wurtzite GaP, -1.5% (0001) biaxial strain, out-of-plane dimension fixed / PET-MAD-S 1.6 (machine-learned potential) / E_strain 6.021 meV/atom / mean in-plane stress σ∥ (positive = tensile) -3.289 GPa
Pb2SeTe (R-3m), +2% biaxial strain in the (0001) plane / DFT (PBEsol) / E_strain 4.993 meV/atom / mean in-plane stress σ∥ (positive = tensile) 1.288 GPa
MgLi2 (Fd-3m, cubic), (001)-plane biaxial strain: +1% / MEAM (force field) / E_strain 0.299 meV/atom / mean in-plane stress σ∥ (positive = tensile) 0.231 GPa
zinc-blende AlSb, uniaxial [110] strain of -2.4%, laterally clamped / DFT (PBEsol) / E_strain 5.304 meV/atom / σ_uniaxial (tensile > 0) -2.472 GPa
Hf6CoBi2 (P-62m, hexagonal), +3% (0001) biaxial strain, out-of-plane dimension fixed / PET-OMAD-S (machine-learned potential) / E_strain 27.06 meV/atom / mean in-plane stress σ∥ (positive = tensile) 6.916 GPa
Ga2AlAs3 (I-4m2, tetragonal), under uniaxial strain of +1% in the [110] direction / SevenNet-l3i5+D3(BJ) (machine-learned potential) / E_strain 0.361 meV/atom / σ_uniaxial (tensile > 0) 0.512 GPa
W6Mo (Fmmm), +0.75% uniaxial strain along [010] / EAM (force field) / E_strain 1.094 meV/atom / σ_uniaxial (tensile > 0) 2.954 GPa
InTe (P63/mmc, hexagonal), uniaxial [11-20] strain of +1.6%, laterally clamped / DFT-LDA / E_strain 1.601 meV/atom / σ_uniaxial (tensile > 0) 0.931 GPa
Cd2Zn2S3Se (P3m1, trigonal), +3% (0001) biaxial strain, out-of-plane dimension fixed / PET-OMAD-S (machine-learned potential) / E_strain 17.02 meV/atom / mean in-plane stress σ∥ (positive = tensile) 3.760 GPa
Zr3TiO8 (I-42m, tetragonal), (001)-plane biaxial strain: +0.75% / DFT (PBE) / E_strain 1.853 meV/atom / mean in-plane stress σ∥ (positive = tensile) 3.463 GPa
BaPbSn2O6 (Amm2, orthorhombic), +1% (001) biaxial strain, out-of-plane dimension fixed / DFT (PBEsol) / E_strain 2.906 meV/atom / mean in-plane stress σ∥ (positive = tensile) 3.320 GPa
NaCuO (I4/mmm), -1% biaxial strain in the (001) plane / DFT (PBEsol) / E_strain 1.385 meV/atom / mean in-plane stress σ∥ (positive = tensile) -1.357 GPa
WMo2S6 (Cm, monoclinic), under uniaxial strain of +0.75% in the [010] direction / MACE-MPA-0+D3(BJ) (machine-learned potential) / E_strain 0.840 meV/atom / σ_uniaxial (tensile > 0) 2.033 GPa
Ge3Si (P3m1, trigonal), under uniaxial strain of +1.2% in the [11-20] direction / PET-OMAD-S (machine-learned potential) / E_strain 1.045 meV/atom / σ_uniaxial (tensile > 0) 1.295 GPa
Pb2ZrTiO6 (P4mm, tetragonal), under uniaxial strain of -1% in the [001] direction / DFT (PBE) / E_strain 0.186 meV/atom / σ_uniaxial (tensile > 0) -0.301 GPa
TaWTe4, nanosheet, biaxial strain ε∥ = +2% / PET-OMat-S (machine-learned potential) / E_strain 6.723 meV/atom / average in-plane stress (tensile positive) 1.378 N/m
beta-tridymite SiO2 (P63/mmc, hexagonal), under uniaxial strain of +2.4% in the [11-20] direction / PET-OMAD-S (machine-learned potential) / E_strain 4.334 meV/atom / σ_uniaxial (tensile > 0) 3.404 GPa
AlBN2 (Cm), +1.5% uniaxial strain along [010] / DFT (PBEsol) / E_strain 3.975 meV/atom / σ_uniaxial (tensile > 0) 9.892 GPa
Cr2AlAs (P21), -3% biaxial strain in the (100) plane / DFT (PBEsol) (remark: doubtful) / E_strain 23.83 meV/atom
In4O4SeS (P-6m2, hexagonal), (0001)-plane biaxial strain: -0.5% / r2SCAN meta-GGA / E_strain 0.573 meV/atom / mean in-plane stress σ∥ (positive = tensile) -1.052 GPa
Sr2HfTiO6 (P4mm, tetragonal), (001)-plane biaxial strain: +1.5% / DFT (PBEsol) / E_strain 6.012 meV/atom / mean in-plane stress σ∥ (positive = tensile) 5.071 GPa
WMoAl10 (P312, trigonal), uniaxial [11-20] strain of +2%, laterally clamped / MACE-MPA-0 (machine-learned potential) / E_strain 4.314 meV/atom / σ_uniaxial (tensile > 0) 4.471 GPa
ZrO2 (P42/nmc, tetragonal), (001)-plane biaxial strain: -2% / vdW-DF-cx / E_strain 16.40 meV/atom / mean in-plane stress σ∥ (positive = tensile) -12.02 GPa
TiSiO4 (F-43m, cubic), (001)-plane biaxial strain: +0.75% / LAK / E_strain 0.554 meV/atom / mean in-plane stress σ∥ (positive = tensile) 0.690 GPa
tetragonal SrSnO3 (I4/mcm, tetragonal), under uniaxial strain of +2.25% in the [001] direction / PET-OMat-S (machine-learned potential) / E_strain 4.375 meV/atom / σ_uniaxial (tensile > 0) 4.432 GPa
Zr6NbN7 (R-3m, rhombohedral), (0001)-plane biaxial strain: -1% / MACE-MPA-0 (machine-learned potential) / E_strain 2.862 meV/atom / mean in-plane stress σ∥ (positive = tensile) -3.833 GPa
W3MoS3Se5 (Cm, monoclinic), (100)-plane biaxial strain: -0.8% / PBE+D3(BJ) / E_strain 2.042 meV/atom / mean in-plane stress σ∥ (positive = tensile) -2.084 GPa
InGa2N3 (P63mc, hexagonal), under uniaxial strain of +1% in the [11-20] direction / r2SCAN meta-GGA / E_strain 0.813 meV/atom / σ_uniaxial (tensile > 0) 2.281 GPa
Cd2ZnSSe2 (Cm), +2% biaxial strain in the (100) plane, other dimensions held / Stillinger-Weber (force field) / E_strain 8.824 meV/atom / mean in-plane stress σ∥ (positive = tensile) 2.743 GPa
MgSiO3 (Cm, monoclinic), (100)-plane biaxial strain: -1.5% / SevenNet-0 (machine-learned potential) (remark: doubtful: it relaxed to a cell whose proportions differ from the given one's by over 8%) / E_strain 3.301 meV/atom / mean in-plane stress σ∥ (positive = tensile) -3.333 GPa
MgO (Fm-3m), +3% biaxial strain in the (111) plane / DFT (PBEsol) / E_strain 18.77 meV/atom / mean in-plane stress σ∥ (positive = tensile) 10.51 GPa
Al4GaP4Sb (Cm), -4.5% biaxial strain in the (001) plane / GFN1-xTB (tight binding) / E_strain 32.60 meV/atom / mean in-plane stress σ∥ (positive = tensile) -5.511 GPa